Calculated properties

| formula | symmetry | case | method | remark | result |
|---|---|---|---|---|---|
| rhombohedral barium titanium oxide | - | titanium-site iron | DD-RSH-CAM | - | Fe–O nearest-neighbour bond length for charge -2 2.11 angstrom; displacement of Fe from the lattice site in charge state -2 0.14 angstrom |
| rhombohedral lanthanum aluminum oxide | R3̄c, No. 167 | aluminum-site iron | DD-RSH-CAM | - | Fe–O nearest-neighbour bond length for charge +3 1.86 angstrom; displacement of Fe from the lattice site in charge state +3 0.06 angstrom; Fe–O nearest-neighbour bond length for charge 0 1.97 angstrom; displacement of Fe from the lattice site in charge state 0 0.00 angstrom; Fe–O nearest-neighbour bond length for charge -1 2.03 angstrom; displacement of Fe from the lattice site in charge state -1 0.00 angstrom |
| macedonite (lead titanium oxide) | - | interstitial iron atom | HSE06 hybrid DFT | this charge state isn't settled | Fe–O nearest-neighbour bond length for charge +4 1.79 angstrom |
| rhombohedral ordered PbZr₀.₅Ti₀.₅O₃ | R3m, No. 160 | interstitial iron atom | HSE06 hybrid DFT | - | Fe–O nearest-neighbour bond length for charge +5 1.78 angstrom; Fe–O nearest-neighbour bond length for charge +4 1.79 angstrom; Fe–O nearest-neighbour bond length for charge +3 1.82 angstrom; Fe–O nearest-neighbour bond length for charge +2 1.97 angstrom; Fe–O nearest-neighbour bond length for charge +1 2.05 angstrom; Fe–O nearest-neighbour bond length for charge 0 1.94 angstrom |